Computed values

a learned potential, quasi-harmonic to first order, on a structure that the potential relaxed and DFT didn't predicts that CaCo6Ni6B6 (space group R-3m) has an average linear thermal expansion coefficient at 300 K (machine-learning potential) of 8.0 ppm/°C, an average coefficient of linear thermal expansion between 300 and 1000 K from a machine-learned interatomic potential of 9.3 ppm/°C, an average Grüneisen parameter at 300 K from a machine-learning potential of 1.38, a (∂P/∂T)_V at 300 K from a machine-learned interatomic potential of 4.66 MPa/K, an a-axis CTE at 300 K (MLIP) of 9.0 ppm/°C and an α_b (300 K, MLIP) of 9.0 ppm/°C.
DFT-r2SCAN gives CdZrB₂O₆ (space group #148) a computed E_gap of 4.65 eV.
DFT-PBEsol gives Ta₃AsSe₃ (space group #176) a ρ_calc of 9.71 g/cm3 and an electronic density of states at the Fermi level N(E_F) of 0.34 per eV per atom.
DFT-r2SCAN predicts that GaIr₂Si (space group #225) has a volume per atom of 13.6 Å³ per atom.
DFT-r2SCAN gives Cu₃Na₃OTe₂ (space group #157) (remark: without LO-TO splitting) a highest phonon wavenumber at q = 0 (without LO–TO splitting) of 410 cm-1.
DD-r2SCANH with spin-orbit coupling gives Ru₃Ti₂Sb₂ (space group #160) a computed E_gap of 0.75 eV.
DFT-PBEsol gives TiP₂S₆ (space group #43) a PBEsol orientation-averaged coefficient of linear thermal expansion α at 300 K in the full quasiharmonic approximation of 12.7 ppm/°C and a PBEsol thermal expansion mode cancellation ratio −α_neg/α_pos at 300 K of 12 %.
a constant relaxation time in r2SCAN with spin-orbit coupling gives Tl2PdBr2Cl2 (space group Cmmm) an n-type Seebeck coefficient S (CRTA, n = 10²¹ cm⁻³, T = 600 K) of -71 μV K⁻¹ and a thermoelectric power for 10²¹ holes/cm³ at 600 K assuming a constant relaxation time of 51 μV K⁻¹.
r2SCAN+rVV10 gives AuPdK₄H₈ (space group #12) a current spin polarization P (majority minus minority) of 0.0 %, an rms electron velocity at the Fermi level of 3.03 10⁵ m/s, a smallest principal plasma frequency of 1.08 eV, a product of bulk resistivity and electron mean free path of 50.4 10⁻¹⁶ Ω m², a best-axis ρλ product of 34.4 10⁻¹⁶ Ω m² and a ρλ along the worst axis of 122.5 10⁻¹⁶ Ω m².
DFT-r2SCAN gives VNaB₄ (space group #191) a volume per atom of 9.4 Å³ per atom.
DFT-r2SCAN gives Ba₂GePoO₆ (space group #225) an electron band mass of 0.31 m₀.
DFT-r2SCAN gives MgPdP (space group F-43m) a formation enthalpy of -0.55 eV per atom.
DFT-r2SCAN predicts that KGe₃NbO₉ (space group #188) has a maximum electromechanical coupling coefficient k_t² of 0.1 %, a maximum longitudinal piezoelectric coefficient d_33 of 0.8 pC/N, a maximum longitudinal piezoelectric stress coefficient of 0.07 C/m², a max. clamped-film piezoelectric constant e31,f of 0.09 C/m², a maximum longitudinal piezoelectric voltage coefficient of 10.0 mV m/N and a largest ratio of the squared effective piezoelectric coefficient e31,f to the absolute permittivity of 0.1 GPa.
r2SCAN+rVV10 gives ZnBaSb₂ (space group #11) a net magnetization of 0.00 μ_B/atom.
DFT-PBEsol gives PtMgGe (space group #62) a volume per atom of 18.4 Å³ per atom.
DFT-r2SCAN predicts that Ga₂S₃ (gallium(III) sulfide) (space group #44) has a high-frequency dielectric constant ε_∞ of 5.47, a wavenumber of the lowest optical phonon at the Γ point of 87 cm-1 and a maximum phonon frequency ω_max at Γ (with NAC) of 442 cm-1. Measurements on Ga2S3 (γ, F-43m) find an electronic permittivity of 5.8 (298 K, infrared reflectivity).